First-principles data

HSE gives the complex formed by a Cl-on-C substitution and a vanadium-on-Si substitution in 4H-SiC (4H polytype, charge +3, spin 1/2, on the quasi-cubic site of C and the quasi-cubic site of Si, about Cs symmetry, nucleus: Si with 4 C at 1.87 to 1.90 Å, 3.21 Å from the atom with the most spin, mean of 2 alike) (remark: the isotropic part lacks core polarization) a Si-29 contact hyperfine constant of -8.53 MHz and an anisotropic ²⁹Si hyperfine constant b (A∥ = a + 2b) of -0.64 MHz.